Calculated properties

Compound, Symmetry, Method, Remark, Result
Nb3Mn2Fe, P4/mmm, r2SCAN, -, elastic constant (C11) 387 GPa; elastic constant (C12) 120 GPa; elastic constant (C13) 141 GPa; elastic constant (C33) 334 GPa; elastic constant (C44) 72.7 GPa; elastic constant (C66) 62.4 GPa
La6Mg23Ru, Fm-3m, r2SCAN, -, elastic constant (C11) 60.9 GPa; elastic constant (C12) 28.8 GPa; elastic constant (C44) 29.8 GPa
La3Cu4Ge4, No. 71, r2SCAN, -, elastic constant (C44) 56.1 GPa; elastic constant (C55) 50.8 GPa; elastic constant (C66) 53.0 GPa
SmRu4B4, No. 142, r2SCAN, -, elastic constant (C11) 433 GPa; elastic constant (C12) 150 GPa; elastic constant (C13) 176 GPa; elastic constant (C33) 418 GPa; elastic constant (C44) 118 GPa; elastic constant (C66) 93.2 GPa
Sr3ScRu2O9, P-3m1, r2SCAN, -, elastic constant (C11) 299 GPa; elastic constant (C12) 106 GPa; elastic constant (C13) 120 GPa; elastic constant (C33) 280 GPa; elastic constant (C44) 113 GPa; elastic constant (C14) -23.5 GPa
Au2CuSi, No. 44, r2SCAN, -, elastic constant (C11) 103 GPa; elastic constant (C12) 113 GPa; elastic constant (C13) 94.8 GPa; elastic constant (C22) 255 GPa; elastic constant (C23) 113 GPa; elastic constant (C33) 190 GPa
CdSb6S8I4, No. 2, r²SCAN+rVV10, -, elastic constant (C44) 8.2 GPa; elastic constant (C55) 12.9 GPa; elastic constant (C66) 8.0 GPa; elastic constant (C14) 1.4 GPa; elastic constant (C15) -0.2 GPa; elastic constant (C16) -1.8 GPa
Mg3Pt2Ag, No. 65, r2SCAN, elastically unstable, elastic constant (C44) 61.4 GPa; elastic constant (C55) 61.3 GPa; elastic constant (C66) -3.4 GPa